First-principles data

Formula  Symmetry  System  experiment  Method  Remark  Specific surface energy [J/m²]
GaAl4As5  Imm2  (100) surface, 8.0 Å film  -  PBEsol  -  0.79
SrCaH4  Pmn21  (100) surface, 7.5 Å film  -  optB88-vdW  doubtful: it includes the strain energy of another functional's geometry  0.72
Ag3Pt  Pm-3m  (111) surface, 6.9 Å film  -  PBEsol  -  1.19
KLaTiO4  P4/nmm  (100) surface, 5.7 Å film  -  PBEsol  -  0.95
(10-10)-oriented FeCo surface  R-3m  thickness t = 3.6 Å  -  PBE  doubtful: it includes the strain energy of another functional's geometry  2.72
(10-10)-oriented hcp Pb surface  -  thickness t = 17.9 Å  Pb (fcc, Fm-3m): mean surface energy = 0.56 J/m²  PBEsol  -  0.39
(100)-oriented PdCoSi2 surface  P21  thickness t = 9.3 Å  -  r2SCAN  doubtful: it includes the strain energy of another functional's geometry  0.97
(10-10)-oriented Al2Ru4NbTi surface  R-3m  thickness t = 6.2 Å  -  PBE  doubtful: it includes the strain energy of another functional's geometry  2.67
WC-type VN  P-6m2  (11-20) surface, 4.1 Å film  -  PET-OMAD-S (machine-learned potential)  -  3.34
(001)-oriented SnS2 surface  Fd-3m  thickness t = 7.9 Å  -  BLYP+D3(BJ)  doubtful: it includes the strain energy of another functional's geometry  0.60
(10-10)-oriented NbSiC2 surface  P63mc  thickness t = 8.3 Å  -  PBEsol  doubtful: it includes the strain energy of another functional's geometry  1.79
(010)-oriented TaAlO4 surface  C2/c  thickness t = 10.0 Å  -  RPBE  doubtful: it includes the strain energy of another functional's geometry  1.11
(11-20)-oriented AlGaNAs surface  P3m1  thickness t = 8.8 Å  -  LDA  doubtful: it includes the strain energy of another functional's geometry  0.18
(001)-oriented Ta2O5 surface  C2/m  thickness t = 13.8 Å  -  LDA  -  1.06
CsI3  Pnma  (010) surface, 10.2 Å film  -  PBEsol  -  0.06
rhombohedral Sb  R-3m  (10-11) surface, 14.4 Å film  -  PBE+D3(BJ)  -  0.50
alpha-quartz SiO2  P3121  (0001) surface, 9.1 Å film  SiO2 (quartz, P3121): mean surface energy = 0.78 J/m² (powder)  PBEsol  -  2.40
(100)-oriented MgSnO2 surface  P4/nmm  thickness t = 7.8 Å  -  MACE-MPA-0+D3(BJ) (machine-learned potential)  -  1.14
(0001)-oriented corundum-type In2O3 surface  -  thickness t = 7.3 Å  -  SevenNet-l3i5 (machine-learned potential)  -  0.93
CoAl  R-3m  (11-20) surface, 5.4 Å film  -  PBE  -  1.81
(11-20)-oriented ferroelectric NbLiO3 surface  R3c  thickness t = 5.2 Å  -  PET-OMAD-S (machine-learned potential)  -  0.99
(010)-oriented Hg2CdMg2S2Te3 surface  Cm  thickness t = 4.4 Å  -  PET-OMat-S (machine-learned potential)  -  0.18
SrFe2As2  I4/mmm  (101) surface, 7.4 Å film  -  r2SCAN  doubtful: it includes the strain energy of another functional's geometry  1.40
(110)-oriented half-Heusler PdScSb surface  -  thickness t = 11.1 Å  -  PBEsol  -  1.41